Calculated properties

harmonic transition-state theory on rev-vdW-DF2 gives the reaction Rh(Me-amd)(CO)2* → Rh(Me-amd)(CO)* + CO* on Rh(111) precovered with 11.4 Al per nm² (1.57 nm² cell, Me-amd: N,N'-dimethylacetamidinate) (remark: this method missed its lab check on clean surfaces' barriers; the surface itself rearranges; the layer rearranges into a higher form than its reference, and a lower one may exist; an adsorbed state may be short-lived; it may split as it lands; the layer has a lower arrangement that the search missed; the barrier may be far too high, as the path may not begin at the reactant's lowest pose; the search may have missed a lower arrangement of the layer; only an estimate, as no saddle converged; may be too fast, as any rise to the separated fragments isn't counted) a log₁₀ of the forward rate constant k$_{f}$ (s⁻¹) at 200 °C of 7.9, a log₁₀ of the forward rate constant k$_{f}$ (s⁻¹) at 300 °C of 8.7 and a log₁₀ of the forward rate constant k$_{f}$ (s⁻¹) at 400 °C of 9.2.
harmonic transition-state theory on optB88-vdW//rev-vdW-DF2 predicts that the reaction Ir(cyclo[C(CH2)CHCHCHCH])(chd)* → Ir(chd)* + cyclo[C(CH2)CHCHCHCH]* on Ir(100) (chd: 1,3-cyclohexadiene) (remark: the same calculation in rev-vdW-DF2 missed its lab check on barriers; an adsorbate's ring lies on the surface, and has nearly left its metal; the barrier may be far too high, as the path may not begin at the reactant's lowest pose) has a log₁₀ of the forward rate constant k$_{f}$ (s⁻¹) at 200 °C of -0.8, a log₁₀ of the forward rate constant k$_{f}$ (s⁻¹) at 300 °C of 1.5 and a log₁₀ of the forward rate constant k$_{f}$ (s⁻¹) at 400 °C of 3.1.
harmonic transition-state theory on optB88-vdW//rev-vdW-DF2 predicts that SiFI$_{2}$(ads) → SiFI(ads) + I(ads) on NiSi(010) (Ni/Si termination, b < a < c) (remark: the same calculation in rev-vdW-DF2 missed its lab check on barriers) has a log₁₀ of the forward rate constant k$_{f}$ (s⁻¹) at 200 °C of 11.0, a log₁₀ of the forward rate constant k$_{f}$ (s⁻¹) at 300 °C of 11.2, a log₁₀ of the forward rate constant k$_{f}$ (s⁻¹) at 400 °C of 11.3 and a log10 of the reverse rate constant in s⁻¹ at 300 °C, per site at unit coverages of 4.4.
harmonic transition-state theory on rev-vdW-DF2 predicts that the reaction NH$_{3}$* + F* → NH$_{2}$* + HF* on Al/Cu-terminated θ-CuAl$_{2}$(101) (remark: this method missed its lab check on barriers; a lower minimum lies just before the saddle) has a log10 of the forward rate constant in s⁻¹ at 200 °C, per site at unit coverages of -1.2, a log10 of the forward rate constant in s⁻¹ at 300 °C, per site at unit coverages of 1.2 and a log10 of the forward rate constant in s⁻¹ at 400 °C, per site at unit coverages of 2.9.